Calculated properties

Mg₂MnO₆W (P2₁/c), ferromagnetic configuration by HSE06 hybrid DFT => calculated VBM–CBM gap 1.98 eV
HfV2NiSi4 (Pm) by r2SCAN meta-GGA => crystallographic density D_x 6.844 g/cm3, nearest-neighbor distance averaged over all atoms 2.397 Å, lattice constant a 5.011 Å, cell parameter along the b axis 3.589 Å, c-axis lattice parameter 6.130 Å, conventional unit-cell parameter β 96.68 deg
Br₄CN₂S₃ (Pna2₁) by HISS (remark: doubtful) => hole eff. mass (directional harmonic avg.) 2.551 mₑ
NaAgH2S2 (Pm) by r2SCAN meta-GGA => lattice constant a 3.916 Å, cell parameter along the b axis 4.484 Å, c-axis lattice parameter 6.086 Å, crystallographic density D_x 3.070 g/cm3, nearest-neighbor distance averaged over all atoms 1.783 Å, conventional unit-cell parameter β 94.36 deg
Cd₃Hg₂MgTe₆ (C2) by r2SCAN0 => calculated VBM–CBM gap 2.03 eV
KSnH (P21/m) by GGA-PBEsol => lattice constant a 5.285 Å, cell parameter along the b axis 4.601 Å, c-axis lattice parameter 7.048 Å, crystallographic density D_x 3.311 g/cm3, nearest-neighbor distance averaged over all atoms 2.105 Å, conventional unit-cell parameter β 111.6 deg
ordered Ga₀.₂In₀.₆Al₀.₂N (R3m), uniaxial [112̄0] strain of -2.25%, laterally clamped by r2SCAN+D4 => E(ε) − E(0) 5.911 meV atom⁻¹, uniaxial stress σ (positive in tension) -6.308 GPa
GeInMg₂Sr (I4mm) by PET-OMat-S (machine-learned potential) (remark: without LO-TO splitting) => highest Γ-point phonon frequency 239 cm^-1
Ge₅Se₁₂Sn (C2), under uniaxial strain of -1% in the [100] direction by HSE06 hybrid DFT => calculated direct band gap 2.579 eV
Cu4LiAl (C2/m) by GGA-PBEsol => atomic volume 11.9 Å^3/atom
Al₃As₃B₅N₅ (P3m1), keeping the Al₃B₅N₅P₃ lattice by r2SCAN+rVV10 => calculated VBM–CBM gap 0.00 eV
ordered In₀.₇₅Al₀.₂₅P₀.₇₅As₀.₂₅ (P3m1) by GGA-PBEsol => formation enthalpy -0.26 eV per atom